the reaction Ru(chd)(CO)3* → Ru(CO)3* + chd* on Ru(0001) precovered with 7.5 O per nm² (1.59 nm² cell, chd: 1,3-cyclohexadiene) was studied in rev-vdW-DF2 (remark: this method missed its lab check on clean surfaces' barriers; only an estimate, as no saddle converged), where its reaction barrier measured from the adsorbed reactant equals 2.43 eV and its transition-state energy relative to the gas-phase reactant equals -0.19 eV.
the reaction AlH(CH3)2I* → Al(CH3)2I* + H* on Al-terminated γ-TiAl(110) was studied in optB88-vdW//rev-vdW-DF2 (remark: the same calculation in rev-vdW-DF2 missed its lab check; an adsorbate has partly split; a reactant or product has no intact minimum), where its reaction barrier measured from the adsorbed reactant equals 0.01 eV.
Within rev-vdW-DF2, the loss of one H atom from adsorbed CH2CHC to the Mo(321) surface, leaving CHCHC* and H* (remark: this method missed its lab check) is found to have a reaction barrier measured from the adsorbed reactant of 0.56 eV.
Within r²SCAN+rVV10//rev-vdW-DF2, cleavage of chlorine from surface-bound SiCl2I2, with SiClI2 and Cl both staying adsorbed, on NiSi2(111) terminated by silicon (remark: the same calculation in rev-vdW-DF2 missed its lab check; a lower path, on which other bonds change too, may exist) is found to have a reaction barrier measured from the adsorbed reactant of 1.09 eV and a transition-state energy relative to the gas-phase reactant of 0.48 eV.